Q: What does HSE06-D3(BJ)//r2SCAN+rVV10 give for the reaction N-H* + SiHCl3 → N-SiCl3* + H2 on a-Si$_{3}$N$_{4}$ surface bearing 4.3 NH$_{2}$ groups and 4.3 NH groups per nm² (1.16 nm² surface unit cell) (remark: r2SCAN+rVV10 missed its lab check on barriers; its edge-sharing tetrahedra may be unusually reactive; one patch of a glass that a learned potential made; other bonds change too; the slab has a lower form)?
A: The energy of the transition state with respect to the separated reactants is -0.15 eV.

Task: estimate the rev-vdW-DF2//r2SCAN+rVV10 result for the reaction HfCp(NMe2)3 → Hf(C5H5)(NMe2)2* + NMe2* (HfCp(NMe2)3 = (cyclopentadienyl)tris(dimethylamido)hafnium) at a full inhibitor layer of iodoethane (bound by EtI → C2H4* + I* + ½ H2; 2.5 per nm²) on bare (0001) face of ruthenium (1.57 nm² surface unit cell) (remark: not checked against measurements; from a constrained structure, not a true saddle; the inhibitors move aside, over an unknown barrier).
Answer: energy of the transition state with respect to the separated reactants 1.99 eV, activation energy from the adsorbed state 2.73 eV and shift of the transition-state energy by the inhibitor, inhibited less uninhibited surface, each at its best site 3.76 eV

Q: What does optB88-vdW//r2SCAN+rVV10 give for the reaction O-[C3H9Si]* + Ru(EtCp)(NC4H4) → O-Ru(NC4H4)* + [C3H9Si]EtCp (Ru(EtCp)(NC4H4) = (ethylcyclopentadienyl)(pyrrolyl)ruthenium) at a full inhibitor layer of (dimethylamino)trimethylsilane (bound by SiMe3(NMe2) + H* → SiC3H9* + C2H7N; 0.7 per nm²) on methylated amorphous SiO2 (a model of SiOCH), with 2.8 Si-CH3 and 1.4 OH per nm² (1.45 nm² cell) (remark: not checked against measurements; a higher saddle may lie on the way; from a constrained structure, not a true saddle; one patch of a glass that a learned potential made; the slab may have a lower form)?
A: The energy of the transition state with respect to the separated reactants is 3.52 eV and the activation energy from the adsorbed state is 4.43 eV.

Q: What does r2SCAN+rVV10 give for the reaction O-H* + MoO2Cl2 → O-MoO2Cl* + HCl at a full inhibitor layer of CF3C2H4SH (bound by CF3C2H4SH + OH* → C3H4SF3* + H2O; 2.7 per nm²) on a-Al$_{2}$O$_{3}$ (7.2 OH/nm²) (1.11 nm² surface unit cell) (remark: not checked against measurements; an unconfirmed saddle; one patch of a glass that a learned potential made; the slab has a lower form)?
A: The energy of the transition state with respect to the separated reactants is -0.10 eV and the activation energy from the adsorbed state is 1.23 eV.

Q: What does optB88-vdW//r2SCAN+rVV10 give for the reaction Zr(NMe2)4 → C8H23N4Zr* + H* (by C-H scission; Zr(NMe2)4 = tetrakis(dimethylamido)zirconium) at a full inhibitor layer of aniline (bound by aniline → C6H6N* + ½ H2; 2.0 per nm²), less one molecule per cell, on bare W(110) (1.48 nm² cell) (remark: not checked against measurements; from a constrained structure, not a true saddle)?
A: The energy of the transition state with respect to the separated reactants is -1.99 eV, the activation energy from the adsorbed state is 0.36 eV and the shift of the transition-state energy by the inhibitor, inhibited less uninhibited surface, each at its best site is 1.10 eV.

Q: What does ωB97M-V//r2SCAN+rVV10 give for the reaction O-[C3H9Si]* + HfCp(NMe2)3 → O-Hf(C5H5)(NMe2)2* + [C3H9Si]NMe2 (HfCp(NMe2)3 = (cyclopentadienyl)tris(dimethylamido)hafnium) at a full inhibitor layer of (dimethylamino)trimethylsilane (bound by SiMe3(NMe2) + H* → SiC3H9* + C2H7N; 2.5 per nm²) on a-HfO$_{2}$ (6.7 OH/nm²) (1.19 nm² surface unit cell) (remark: not checked against measurements; a higher saddle may lie on the way; from a constrained structure, not a true saddle; one patch of a glass that a learned potential made; the true top may be higher)?
A: The energy of the transition state with respect to the separated reactants is 1.47 eV and the activation energy from the adsorbed state is 2.48 eV.

Task: estimate the rev-vdW-DF2//r2SCAN+rVV10 result for the reaction Mo(cht)(CO)3 → C10H7MoO3* + H* (by C-H scission, with the H going to the surface's N; Mo(cht)(CO)3 = tricarbonyl(cycloheptatriene)molybdenum) on clean (100) surface of TiN (1.16 nm² surface unit cell) (remark: r2SCAN+rVV10 missed its lab check on barriers).
Answer: energy of the transition state with respect to the separated reactants -0.06 eV

Q: What does PBE0-D3(BJ) on r2SCAN+rVV10 geometries give for the reaction P=O + NH3 → P(NH2)-OH of one molecule with one P=O bond in PSG with a 1:8 P:Si atomic ratio (modeled as Si$_{32}$P$_{4}$O$_{74}$) (lowest value found among bonds of this type) (remark: barely checked against measurements; the glass is a bond-switching model; probably about 0.2 eV too low, to judge by coupled cluster on molecules)?
A: The E$_{TS}$ (vs. free gas + empty glass) is 1.14 eV.

Q: What does rev-vdW-DF2//r2SCAN+rVV10 give for the reaction Hf(NEtMe)4 → C12H31HfN4* + H* (by C-H scission; Hf(NEtMe)4 = tetrakis(ethylmethylamido)hafnium) at a full inhibitor layer of butylphosphonic acid (bound by BuPO3H2 → PC4H10O3* + ½ H2; 5.4 per nm²) on bare (111) face of copper (1.48 nm² surface unit cell) (remark: not checked against measurements; a surface atom is drawn up, over an unknown barrier; from a constrained structure, not a true saddle)?
A: The energy of the transition state with respect to the separated reactants is 3.29 eV, the activation energy from the adsorbed state is 3.82 eV and the shift of the transition-state energy by the inhibitor, inhibited less uninhibited surface, each at its best site is 4.05 eV.

Task: estimate the optB88-vdW//r2SCAN+rVV10 result for the reaction MoO2Cl2 → MoO2Cl* + Cl* at a full inhibitor layer of trichloro(propyl)silane (bound by Si(nPr)Cl3 → SiC3H7* + 3 Cl*; 2.0 per nm²), less one molecule per cell, on bare (110) face of molybdenum (1.54 nm² surface unit cell) (remark: not checked against measurements; an unconfirmed saddle; the inhibitors move aside, over an unknown barrier; the reference layer relaxed to a lower form).
Answer: energy of the transition state with respect to the separated reactants -3.61 eV and activation energy from the adsorbed state 0.02 eV

Task: estimate the r2SCAN on r2SCAN+rVV10 geometries result for the reaction Si-O + NH3 → Si-NH2 + H-O of one molecule with one Si-O bond in amorphous SiOₓ with x = 1.75 (modelled as Si40O70) (at one 1.63 Å bond picked for a low product, with the attacked Si bonded to 4 O, and the leaving O to 2 Si at an angle of 139° to the bond) (remark: barely checked against measurements; the glass is a bond-switching model; probably about 0.2 eV too low, to judge by coupled cluster on molecules).
Answer: E$_{TS}$ (vs. free gas + empty glass) 0.80 eV and E$_{act}$ with respect to the molecule's most favorable state next to the bond 0.99 eV